Computed values

* an extra N atom in amorphous Ta50C25N25, mean over cells: r2SCAN (remark: not checked against measurements; a most stable site has a host atom moved to another place, and a lower one may have been missed; a cell of the glass isn't fully settled; the settled glass's own saddles weren't calculated, which makes the barrier unsure; leaves out a cell with no converged saddle; exchange with the host's own atoms wasn't searched, and may be easier; a learned potential made the glass) zero-point energy correction to the activation energy for diffusion -0.02 eV
* additional B atom in a-TiN, results from individual cells averaged: r2SCAN (remark: not checked against measurements; the glass itself settled at a site, which makes this unsure; a most stable site has a host atom moved to another place, and a lower one may have been missed; an unconverged hop may be higher; a learned potential made the glass) zero-point energy correction to the activation energy for diffusion -0.01 eV
* additional F atom in a-W64B20N16, results from individual cells averaged: r2SCAN (remark: not checked against measurements; a site's energy may be too low, if the glass itself settled; a most stable site has a host atom moved to another place, and a lower one may have been missed; one hop may have a higher saddle; a cell of the glass isn't fully settled; the settled glass's own saddles weren't calculated, which makes the barrier unsure; an unconverged hop may be higher; leaves out a cell with no converged saddle; a learned potential made the glass) zero-point energy correction to the activation energy for diffusion 0.01 eV